Computed values

Compound  Symmetry  System  Method  Theoretical band gap [eV]  observed
ordered Hf0.5Ti0.5W3  Cmmm  -  r²SCAN  0.0  -
PdPbF6  R-3  -1% biaxial strain parallel to (0001)  MS2  2.2  -
ordered W0.75Mo0.25Se2  P-6m2  +1.2% biaxial strain parallel to (0001)  HSE  1.2  -
ZrS2  R-3m  +1% biaxial strain parallel to (0001)  HSE06+D3(BJ)  1.6  unstrained ZrS2 (P-3m1): band gap 1.82 eV